Simulation summary

Task: estimate the r2SCAN ΔSCF result for a vacancy of Sn in alpha-SnO [P4/nmm] (charge -2, atom: Sn with 4 O at 2.12 to 2.33 Å, 3.5 Å from the defect) (remark: such values missed their lab check, which had only other elements).
Answer: Sn 3d core-level shift relative to the perfect crystal -0.64 eV, Sn 3d BE shift due to initial-state effects, relative to the perfect lattice -0.63 eV and final-state contribution to the Sn 3d core-level shift relative to the perfect crystal -0.01 eV

Task: estimate the PBEsol ΔSCF on r2SCAN geometries result for N on O's site next to Sn on In's site in InGaZnO4 [P2/m] (Ga and Zn ordered in rows, charge 0, on the O site with 1 Ga at 1.94 Å and 3 In at 2.21 to 2.23 Å and the In site with 6 O at 2.17 to 2.23 Å, atom: Sn with 1 N at 2.09 Å and 5 O at 2.11 to 2.17 Å, part of the defect) (remark: such values missed their lab check, which had only other elements).
Answer: Sn 3d core-level binding energy shift relative to substitutional Sn on the Ga site in charge state +1 -0.94 eV

Q: What does PBEsol ΔSCF on r2SCAN geometries give for S on O's site in rutile SnO2 [P42/mnm] (charge 0, atom: Sn with 5 O at 1.94 to 2.12 Å and 1 S at 2.31 Å, 2.3 Å from the defect) (remark: such values missed their lab check, which had only other elements)?
A: The Sn 3d core-level shift relative to the perfect crystal is -0.05 eV.

Task: estimate the PBEsol ΔSCF on r2SCAN geometries result for the F-Sn pair (Fᵢ–Sn_Ge) in zinc-blende SiGe [F4̄3m] (an ordered alloy, charge -1, atom: Sn with 4 Si at 2.55 to 2.63 Å, part of the defect) (remark: such values missed their lab check, which had only other elements; the reference defect: metastable, as the same atoms form a lower defect; one k-point can split like atoms by about 0.3 eV).
Answer: Sn 3d core-level binding energy shift relative to substitutional Sn on the Ge site in charge state 0 -0.53 eV

Q: What does HSE06 ΔSCF on r2SCAN geometries give for the Sn-Al pair (SnHf–AlHf) in monoclinic HfO₂ (charge -3, atom: Sn with 7 O at 2.17 to 2.71 Å, part of the defect) (remark: such values missed their lab check, which had only other elements)?
A: The Sn 3d core-level binding energy shift relative to substitutional Sn on the Hf site in charge state 0 is -2.41 eV.

Q: What does HSE06 ΔSCF on r2SCAN geometries give for the H-Sn pair (Hᵢ–Sn_C) in cubic diamond (C) (charge +1, atom: Sn with 7 C at 1.88 to 2.57 Å, part of the defect) (remark: such values missed their lab check, which had only other elements)?
A: The Sn 3d core-level binding energy shift relative to substitutional Sn on the C site in charge state 0 is 1.87 eV.

Task: estimate the r2SCAN ΔSCF result for Sn incorporated on the Al sublattice (SnAl) in alpha-Al₂O₃ (charge -1, atom: Sn with 6 O at 2.16 to 2.40 Å, part of the defect) (remark: such values missed their lab check, which had only other elements).
Answer: Sn 3d core-level binding energy shift relative to substitutional Sn on the Al site in charge state +1 -3.03 eV, initial-state term of ΔEB(Sn 3d) (reference: Sn on the Al site, defect charge +1) -2.73 eV and Sn 3d XPS shift due to final-state effects (referenced to tin substituting for aluminum in the +1 charge state) -0.30 eV

Task: estimate the HSE06 ΔSCF result for a Sn atom (bonded to 6 O at 2.05 to 2.08 Å; 6.4 Å into the rutile SnO2 from the interface) in a stack of amorphous SiO2 on rutile SnO2(101) (remark: atoms' shifts narrowly missed their lab check; one small model of the interface).
Answer: core-level Sn 3d binding-energy shift (relative to the mean line inside the rutile SnO2) 0.06 eV